Task: estimate the ωB97M-V//r2SCAN+rVV10 result for the reaction O-[C5H15N2Si]* + HfCl4 → O-HfCl3* + [C5H15N2Si]Cl at a full inhibitor layer of tris(dimethylamino)(methyl)silane (bound by SiMe(NMe2)3 + H* → SiC5H15N2* + C2H7N; 1.4 per nm²) on amorphous SiO2 with 4.1 OH per nm² (1.45 nm² cell) (remark: not checked against measurements; an unconfirmed saddle; one patch of a glass that a learned potential made; other bonds change too; the slab has a lower form).
Answer: ETS − E(separated reactants) 0.41 eV and barrier height measured from the adsorbed state 1.36 eV